At the optB88-vdW level, Hf3Rh6Zn2Ga in Immm shows a mean atomic volume of 15.5 Å³/atom.
According to PBEsol, LiYTe2 (lithium yttrium telluride) in P-3m1, No. 164 has a hole effective mass (harmonic mean over directions) of 0.301 m0, a GH of 24.76 GPa, a Hill-averaged Young's modulus of 60.08 GPa, a C11 of 73.75 GPa and a C12 of 24.07 GPa.
According to HSE06, molybdenum dinitride in Fd-3m, No. 227 has a wavenumber of the lowest-lying optical phonon at the Brillouin zone centre (negative if imaginary) of 66.41 cm^-1.
At the LDA level, scandium monosulphide in P6_3/mmc, No. 194 shows an average DOS within approximately ±0.2 eV of the Fermi level of 0.590 states/eV per atom and a Fermi-surface average of vF of 4.067 10⁵ m/s.
At the TASK level, Y4Se3STe2 in C2 (remark: doubtful) shows a hole effective mass (harmonic mean over directions) of 0.464 m0.
According to HSE06, A15 Nb3Ge in Pm-3n has an average DOS within approximately ±0.2 eV of the Fermi level of 1.150 states/eV per atom.
At the r2SCAN+rVV10 level, BaPb3O4 (barium lead oxide) in I4mm, No. 107 (uniaxial strain ε = -0.75% along [100]) shows a mean atomic volume of 20.0 Å³/atom.
At the MS0 level, the Ba-Cu-Al compound BaCu2Al in P6_3/mmc, No. 194 shows a ΔHf of -0.23 eV per atom.